Computed values

aqueous [Mn(C2H8N2)(OH)(H2O)3]⁺ ion, octahedral, sextet, ligand bound by 2 amine N; ligand, in any protonation state: ethylenediamine; B3LYP-D4/C-PCM with 12 explicit outer waters; mean Mn–N_amine distance: 2.289 Å; mean bond length ⟨Mn–OH⟩: 2.121 Å; average Mn–O_w bond distance: 2.274 Å; count of donated hydrogen bonds to outer-sphere water: 9; number of HOH···solute hydrogen bonds from the outer waters: 2